Computed values

## scheelite-type HfGeO$_4$(001) deposited on cubic Ge(111)
r²SCAN+rVV10 results
ideal work of separation: 0.57 J m-2
shortest interatomic distance across the interface: 2.04 Å
interface dipole (ID): 0.17 eV

## Cd(0001)/Sc$_2$Si$_2$O$_7$(111) interface
r²SCAN+rVV10 results
remark: this method failed a lab check: a work of adhesion's change between two substrates
ideal work of separation: 0.49 J m-2
work of adhesion (capped at twice the metal surface energy): 0.49 J m-2
contact angle: 86 degrees

## Au(001)/CaWO$_4$(001) interface
r²SCAN+rVV10 results
interlayer distance at the interface: 2.55 Å

## a-B$_{0.6}$P$_{0.4}$O$_{1.9}$/single-layer WSe$_2$ interface
dielectric-dependent PBE0 results
remark: a learned potential made the glass; this method failed its lab check
calculated band gap of the dielectric: 9.878 eV